YNiGa3Ge (I4mm) by r²SCAN -> modulus of rigidity (G) 43 GPa, Young's modulus 112 GPa
cadmium manganite (I4_1/a) by GGA-PBE -> ρ 5.58 g/cc, energy relative to the most stable decomposition products 11 meV per atom, cohesive energy per atom 4.50 eV atom⁻¹; vs observed: CdMn2O4 (I41/amd): density = 5520 kg/m³
GdCu4Al8 (I4/mmm) by r²SCAN -> magnetic moment per atom 0.00 μB per atom
Lu3Zn2P3S2 (R3m) by r²SCAN+rVV10 -> average volume per atom 20.5 Å³/atom
Cs2PdAs2 (Cmcm) by r²SCAN+rVV10 -> formation enthalpy -0.66 eV atom⁻¹
rock-salt zirconium nitride (Fm-3m) by HSE -> magnetic moment per atom 0.00 μB per atom
NaPaO3 (Im-3) by r²SCAN -> average volume per atom 14.8 Å³/atom
MnBeB (Cmcm) by r²SCAN -> modulus of rigidity (G) 185 GPa, Young's modulus 437 GPa
RhSn (Pm-3m) by r²SCAN -> ρ 10.86 g/cc, energy relative to the most stable decomposition products 189 meV per atom, cohesive energy per atom 4.65 eV atom⁻¹, N(E_F) 0.71 per eV per atom
rhombohedral perovskite potassium niobate by r²SCAN -> ρ 4.59 g/cc, cohesive energy per atom 5.94 eV atom⁻¹; vs observed: KNbO3 (orthorhombic, Amm2): density = 4.621 g/cm³ (single crystal)
Ba2TiReO6 (Cmcm) by r²SCAN+U -> maximum atomic magnetic moment μ_max 1.13 Bohr magnetons, saturation magnetization 0.00 T, energy gain of the FM state over the most stable alternative spin configuration -334 meV per magnetic atom
NiScTe (Pnma) by r²SCAN -> ρ 7.11 g/cc, energy relative to the most stable decomposition products 276 meV per atom, cohesive energy per atom 4.35 eV atom⁻¹, N(E_F) 0.74 per eV per atom
Cs2BaSnF6 (R3) by DD-r²SCANH with spin-orbit coupling -> calculated VBM–CBM gap 7.36 eV
YPt2In (P6_3/mmc) by r²SCAN -> compression modulus 135 GPa
manganese niobate (R3) by r²SCAN+U -> ρ 4.91 g/cc; vs observed: MnNb2O6 (manganocolumbite, Pbcn): density = 5.28 g/cm³
CaMn(CO3)2 (P2_1/c) by r²SCAN+U -> formation enthalpy -2.17 eV atom⁻¹
GdPdHg (P-62m) by GGA-PBE -> average volume per atom 22.4 Å³/atom
LiB3O5 (P21) by GGA-PBE -> magnetic moment per atom 0.00 μB per atom
lithium zinc nitride (F-43m) by HSE -> magnetic moment per atom 0.00 μB per atom
EuIrSi (Pnma) by r²SCAN -> ρ 11.09 g/cc, energy relative to the most stable decomposition products 72 meV per atom, cohesive energy per atom 5.48 eV atom⁻¹, N(E_F) 0.99 per eV per atom
CsCuAl2S4 (Pma2) by HSE -> magnetic moment per atom 0.00 μB per atom
Li2MnSi (P4/nmm) by r²SCAN -> ρ 2.90 g/cc, cohesive energy per atom 3.07 eV atom⁻¹
KThF4 (Pm) by r²SCAN -> ρ 6.18 g/cc, energy relative to the most stable decomposition products 228 meV per atom, cohesive energy per atom 5.35 eV atom⁻¹
Mg(HF)2(BF4)2 (P-1) by r²SCAN+rVV10 -> average volume per atom 10.5 Å³/atom